DFT results

r2SCAN+rVV10 gives Al28.9Hf12.4O39.9N18.8 glass (remark: a learned potential made the glass; this method failed its lab check; its conductivities tend to be low) a Allen-Feldman thermal conductivity (600 K) of 1.21 W/(m K).